Calculated properties

When a surface Mo atom (bonded to O and 10 Mo, and to O of the adsorbate; 1.1 Å below the adsorbate-free surface's top heavy atom; one of 3 alike) beside intact adsorbed RuO4 on (110) surface of molybdenum with a 2×1 superstructure of oxygen in threefold hollows at half-monolayer coverage (0.89 nm⁻² coverage) is calculated with r2SCAN+rVV10 (remark: partly dissociated, with a bond stretched by over 18%; at best metastable, as a reacted form is lower; a bond of the surface opens), the length of the Mo–O bond is 2.04 Å, the d_min(Mo–Mo) is 2.61 Å, the upper end of the Mo–Mo bond-length range is 3.24 Å and the interatomic distance of the Mo-O bond (substrate to adsorbate) is 2.25 Å.